1. Pt2HfSi2 (I4/mmm, #139): PBEsol heat of formation -0.78 eV/atom
2. LuYO4 (C2/m, #12): MACE-MPA-0 (machine-learned potential) heat of formation -3.16 eV/atom
3. B4N3P (P3m1, #156): PET-OMat-S (machine-learned potential) heat of formation -0.65 eV/atom
4. SnCd4Se5 (I4/mmm, #139): mBEEF heat of formation -0.45 eV/atom
5. AlAgSe2 (P42/m, #84): TPSS heat of formation -0.57 eV/atom
6. V2NbTaN4 (Pmm2, #25): HSE06 heat of formation -1.28 eV/atom
7. AlIn4P4Sb (Imm2, #44): BLYP heat of formation -0.34 eV/atom
8. CuZr2N (R3m): PET-OMat-S (machine-learned potential) heat of formation -0.87 eV/atom
9. Al5N2PSbAs (Cm): r²SCAN (remark: doubtful: it relaxed to a cell whose proportions differ from the given one's by over 8%) heat of formation -0.61 eV/atom
10. CuNi2InSb (P3m1): r2SCAN+rVV10 heat of formation -0.13 eV/atom
11. GaInLi2Te4 (I-4, #82): HSE06 (remark: doubtful: it includes the strain energy of another functional's geometry) heat of formation -0.76 eV/atom
12. Ni2CuSn (I4/mmm): rev-vdW-DF2 heat of formation -0.15 eV/atom
13. NiVSi (C2/m, #12): r²SCAN heat of formation -0.45 eV/atom
14. AlRh2Ti (P4/mmm, #123): MS-PBEl heat of formation -1.01 eV/atom
15. EuCu2Sn2 (C2/m): MACE-MPA-0 (machine-learned potential) heat of formation -0.37 eV/atom
16. GaZr3C (Pm-3m, #221): r2SCAN+rVV10 heat of formation -0.65 eV/atom
17. Sn2MgTe3 (P-3m1, #164): r²SCAN heat of formation -0.48 eV/atom
18. Al3CuAs2Se2 (P-4m2, #115): PBEsol heat of formation -0.51 eV/atom
19. KRb3I8 (Cm, #8): vdW-DF3-opt2 heat of formation -1.32 eV/atom
20. Zn4MgS3Te2 (Cm, #8): PBEsol heat of formation -0.73 eV/atom
21. GaCo2Sc3 (P4/mmm, #123): PBEsol heat of formation -0.46 eV/atom
22. BaSrCaS3 (C2/m): r²SCAN heat of formation -2.43 eV/atom
23. Ti2HfGeO8 (C2/m, #12): TPSS (remark: doubtful: it includes the strain energy of another functional's geometry) heat of formation -2.80 eV/atom
24. KB2AsO6 (R-3): PBEsol heat of formation -2.00 eV/atom
25. Au2KCsF8 (Imm2, #44): HSE06 heat of formation -1.81 eV/atom
26. V3WTi4C4 (R3m, #160): AM05 (remark: doubtful: it includes the strain energy of another functional's geometry) heat of formation -0.48 eV/atom
27. AuSeCl (P-1): rVV10 heat of formation -0.25 eV/atom
28. Mn3Ca2As2O2 (I-4m2, #119): PBEsol heat of formation -1.35 eV/atom
29. Cd2Si3GeO10 (P-1, #2): vdW-DF-cx (remark: doubtful: it includes the strain energy of another functional's geometry) heat of formation -2.25 eV/atom
30. NbZr5C2N4 (Amm2, #38): PBEsol heat of formation -1.07 eV/atom
31. Ge3Si2 (Imm2, #44): r²SCAN heat of formation 0.02 eV/atom
32. BeMg3N2O (P4/mmm, #123): HSE06 heat of formation -1.35 eV/atom